DFT results

At the r2SCAN on r2SCAN+rVV10 geometries level, an unsupported 8-cation-layer (101) slab cleaved from ferroelectric o-HfO₂ (Pca21) (polar axis along c, 3 HCl adsorbed on each surface per 36 Å² cell) (remark: not checked against measurements; includes the effect of the field from its faces' net charge; it may have no barrier to the lower form; only metastable) shows an excess energy per surface area (mean of both faces, relative to the crystal and free HCl at 0 K) of 0.183 J/m² and an energy relative to the bulk monoclinic (P21/c) phase and free HCl at 0 K of 113.7 meV per cation.